A neutral O vacancy in PbSb2O6-type SrSb2O6 (space group P-31m) (27-atom cell, from the pure elements) was studied in PBEsol, where its defect formation energy equals 3.69 eV.
Neutral Li in an interstitial position in TiAsCl (space group P3m1, #156) (+1% biaxial (0001) strain, 27-atom supercell, elemental reference states) was studied in PBE (remark: doubtful: it includes the strain energy of another functional's geometry), where its defect formation energy equals -1.05 eV.
A neutral S-on-Co antisite defect in CoSO (space group P3m1, #156) (27-atom host supercell, chemical potentials taken from the elemental phases) was studied in rev-vdW-DF2, where its defect formation energy equals 0.93 eV.
Within PBEsol, a neutral O interstitial in Mg2InGa3O8 (space group R-3m) (28-atom cell, from the pure elements) is found to have a defect formation energy of 1.78 eV.
Within PBE, a neutral Ta monovacancy (6-fold site) in TaN (space group P-62m, #189) (36-atom simulation cell, N-rich chemical potentials) is found to have a defect formation energy of 1.13 eV.
Neutral Cu in an interstitial position in ordered AlSe0.75S0.25 (space group P3m1, #156) (32-atom host supercell, chemical potentials taken from the elemental phases) was studied in SevenNet-l3i5 (machine-learned potential) (remark: doubtful: it includes the strain energy of another functional's geometry), where its defect formation energy equals 0.22 eV.
Within rVV10, a neutral native Ge interstitial in wurtzite-derived MgGeN2 (32-atom host supercell, chemical potentials taken from the elemental phases) (remark: doubtful: it includes the strain energy of another functional's geometry) is found to have a defect formation energy of 7.57 eV.
Within r²SCAN+D3(BJ), a neutral native S interstitial in W2MoS5Te (space group Cm, #8) (27-atom host supercell, chemical potentials taken from the elemental phases) is found to have a defect formation energy of 2.53 eV.